First-principles data

ScCd3 in P63/mmc, neutral Cd-on-Sc antisite, 24-atom cell
functional: PBE
density of states within about 0.4 eV of the Fermi level: 0.560 states/eV per atom

monoclinic W5Re2 in C2/m, no. 12
functional: EAM (force field)
remark: without LO-TO splitting
highest zone-center phonon frequency: 262 cm-1

w-InN, S incorporated on the N sublattice (SN), 6.25% S
functional: PBE+D3(BJ)
calculated gap between filled and empty levels: 0.000 eV

monoclinic TiWAl2Sn2 in Cc, no. 9
functional: PET-OMAD-S (machine-learned potential)
volume: 20 Å³/atom